{"compound": "unterminated a-Al2O3 slab", "system": "etch step *AlF2 + HF(g) → *AlF2-F + H (on 1 O), where F is shared with Al (HF splitting its H-F bond; once the site has reacted with 2 HF), at a site with one Al that starts bonded to F at 1.67, F at 1.75, O at 1.87, O at 1.89 and O at 1.94 Å, 1.11 nm² cell", "method": "r²SCAN+rVV10", "remark": "not checked against measurements; a barrierless path may exist; a higher saddle may lie on the way; one patch of a glass that a learned potential made; the molecule first splits at other atoms; the saddle covers only a later part of the step", "ΔE‡ from an intermediate [eV]": 0.72, "ΔE‡ measured from the separated reactants [eV]": -0.54}
{"compound": "hydroxylated (-111) surface of monoclinic HfO2 with 2.3 terminal and 2.3 bridging OH groups per nm²", "system": "C atom (in C8H20HfN2; bonded to 2 H, N and C; one of 4 alike) of the adsorbed product of the step O-H* + O-Hf(NEt2)3* → (O)2Hf(NEt2)2* + HNEt2 (earlier: Hf(NEt2)4 binds at O-H and loses NEt2 as HNEt2), at a coverage of 0.76/nm²", "method": "HSE06 ΔSCF on r²SCAN+rVV10 geometries", "remark": "not checked against measurements; the product may have lower forms", "core-level C 1s binding-energy shift (relative to C bonded to 2 H, N and C in gaseous Hf(NEt2)4, a mean over 8 such atoms) [eV]": -0.56}